First-principles data

r²SCAN run on baddeleyite-type hafnium oxide, substitutional vanadium on the Hf site, total spin moment of 0 μB in the +1 charge state and 1 μB in the 0 charge state (remark: such energies were too low in their lab check) finished: vertical luminescence energy for conduction-band electron capture, initial defect charge +1 = 2.30 eV, vertical excitation energy from the defect level to the CBM, initial charge state 0 = 4.09 eV